{"compound": "Al₃BN₄", "space_group": "R3m, No. 160", "method": "revTPSS", "volume per atom [Å^3/atom]": 9}
{"compound": "Zn₂CdHgTeSe₃", "space_group": "Pm, No. 6", "method": "HSE06", "calculated band gap [eV]": 0.7}
{"compound": "Co₂PdRu₂Mn", "space_group": "P4mm, No. 99", "method": "SevenNet-l3i5 (machine-learned potential)", "remark": "not the ground state", "bulk modulus K [GPa]": 138}
{"compound": "ZnAuAgSiS₄", "space_group": "I4̄, No. 82", "system": "+2% (001) biaxial strain", "method": "HSE06", "εzz (z normal to the (001) plane) [%]": -2.410}
{"compound": "ZrS2", "space_group": "Fd-3m", "method": "PBEsol", "volume per atom [Å^3/atom]": 23}
{"compound": "CsRb2Ag3As2", "space_group": "R-3m", "method": "LAK", "orientationally averaged effective hole mass (harmonic average) [m₀]": 0.857}
{"compound": "WMoZrO₈", "space_group": "Cm, No. 8", "system": "uniaxial strain ∥ [010]: +1.5%", "method": "G0W0+BSE", "Eb^exc of the direct-exciton ground state [eV]": 0.889, "index of refraction at 589 nm (excitons included)": 2.039}
{"compound": "LiMnAu4Zn2", "space_group": "P4/mmm", "system": "on the lattice of MnFeAu4Zn2", "method": "r²SCAN", "average nearest-neighbor distance [angstrom]": 2.727, "mean distance between the lithium site and the 8 closest atoms [angstrom]": 2.717}
{"compound": "Os₂Lu₂O₇", "space_group": "Fd3̄m, No. 227", "method": "LDA", "remark": "doubtful: it includes the strain energy of another functional's geometry", "formation energy from the elements [eV/atom]": -2.4}
{"compound": "ZrAl₂ZnN₄", "space_group": "Pm, No. 6", "method": "MACE-MPA-0+D3(BJ) (machine-learned potential)", "frequency of the lowest Γ-point optical mode (negative values denote imaginary frequencies) [1/cm]": 115.4}
{"compound": "In2Ga3Sb5", "space_group": "Cm", "method": "PET-OMat-S (machine-learned potential)", "frequency of the lowest Γ-point optical mode (negative values denote imaginary frequencies) [1/cm]": 37.10}
{"compound": "Al₃AgCu₃", "space_group": "P1, No. 1", "system": "ordered P1 structure with 42% unlike-atom pairs", "method": "LDA", "D(E) averaged from about 0.4 eV below to about 0.4 eV above EF [states/eV per atom]": 0.293}
{"compound": "In₂CuSnNi₂", "space_group": "P3m1, No. 156", "method": "PBEsol", "formation energy from the elements [eV/atom]": 0.0}
{"compound": "GeNiSi", "space_group": "Pnma, No. 62", "system": "same cell size and shape as GeRuSi", "method": "LDA", "D(E) averaged from about 0.4 eV below to about 0.4 eV above EF [states/eV per atom]": 0.419}
{"compound": "Sn₂H₂Cl₄", "space_group": "P2₁/c, No. 14", "system": "-1% (001) biaxial strain", "method": "PBE0", "calculated direct band gap [eV]": 5.095}
{"compound": "Ba2PbGe2O7", "space_group": "I4/mmm", "system": "at 10 GPa", "method": "r²SCAN", "orientationally averaged effective hole mass (harmonic average) [m₀]": 1.152}
{"compound": "HgCu₂SiSSe₃", "space_group": "Cm, No. 8", "method": "PET-OMat-S (machine-learned potential)", "frequency of the lowest Γ-point optical mode (negative values denote imaginary frequencies) [1/cm]": 28.68}
{"compound": "Lu₄AgLi₃Te₈", "space_group": "P3̄m1, No. 164", "method": "optPBE-vdW", "formation energy from the elements [eV/atom]": -1.2}
{"compound": "Ga₂Al₂CoFe₂", "space_group": "Fmmm, No. 69", "system": "-4.5% (001) biaxial strain", "method": "r²SCAN", "lattice constant a [angstrom]": 5.432, "cell length b [angstrom]": 7.557, "unit-cell parameter c [angstrom]": 8.162, "theoretical density [g/cc]": 7.217, "average nearest-neighbor distance [angstrom]": 2.327, "minimum first-shell distance around Fe [angstrom]": 2.327}
{"compound": "PbSnS2", "space_group": "Amm2", "method": "LDA", "remark": "doubtful: the k-points may have missed a band edge, or a crossing of bands", "calculated direct band gap [eV]": 1.094}
{"compound": "C₆H₄BCl₃N₂Se", "space_group": "C2/m, No. 12", "system": "at 4.5 GPa", "method": "PET-OMAD-S+D3(BJ) (machine-learned potential)", "frequency of the lowest Γ-point optical mode (negative values denote imaginary frequencies) [1/cm]": 82.07}
{"compound": "A15 RhCr₃", "method": "PBEsol", "D(E) averaged from about 0.2 eV below to about 0.2 eV above EF [states/eV per atom]": 1.583}
{"compound": "Sn₃RuY₃Ge₂", "space_group": "P6̄2m, No. 189", "system": "uniaxial strain ∥ [11̄00]: +1.5%", "method": "r²SCAN", "mean lateral strain ε_lat [%]": -0.901}
{"compound": "GaZnMn₂", "space_group": "P4/mmm, No. 123", "method": "PET-OMat-S (machine-learned potential)", "bulk modulus K [GPa]": 95}
{"compound": "Ti6CSb", "space_group": "R-3", "method": "r2SCAN+SOC", "remark": "doubtful: it includes the strain energy of another functional's geometry", "formation energy from the elements [eV/atom]": -0.5}
{"compound": "Ni₂CoNb₃Si₃", "space_group": "P3m1, No. 156", "system": "+0.5% (0001) biaxial strain", "method": "PBEsol", "volume per atom [Å^3/atom]": 15}
{"compound": "CuLaO₃", "space_group": "R3̄c, No. 167", "system": "uniaxial strain ∥ [112̄0]: -1%", "method": "r²SCAN", "mean lateral strain ε_lat [%]": 0.354}
{"compound": "MoH₃F₃", "space_group": "R3m, No. 160", "method": "DD-RSH-CAM", "calculated band gap [eV]": 5.7}
{"compound": "HfVTiTaS₈", "space_group": "P2/m, No. 10", "method": "rev-vdW-DF2", "D(E) averaged from about 0.4 eV below to about 0.4 eV above EF [states/eV per atom]": 0.401, "spin polarization around the Fermi energy [%]": 32.32, "largest local magnetic moment (spin contribution) [Bohr magnetons]": 1.260}
{"compound": "SnMgLi₂Te₄", "space_group": "I4̄, No. 82", "method": "HSE06", "volume per atom [Å^3/atom]": 33}
{"compound": "Al₄NP₂Sb", "space_group": "P3m1, No. 156", "method": "PET-OMat-S (machine-learned potential)", "elastic stiffness coefficient c44 [GPa]": 31.04, "Poisson's ratio (Voigt–Reuss–Hill average)": 0.358, "Vickers hardness HV from an empirical formula [GPa]": 3.704, "longitudinal acoustic velocity (polycrystalline average) [km s⁻¹]": 5.896, "shear sound speed (polycrystalline) [km s⁻¹]": 2.776, "Debye temperature ΘD from the average sound velocity [K]": 343.1}
{"compound": "LiNa₄I₅", "space_group": "R3̄m, No. 166", "system": "-1% (112̄0) biaxial strain", "method": "PBEsol", "orientationally averaged effective hole mass (harmonic average) [m₀]": 0.798, "strain energy [meV atom⁻¹]": 0.676, "average in-plane stress (σxx + σyy)/2 (tensile > 0) [GPa]": -0.333}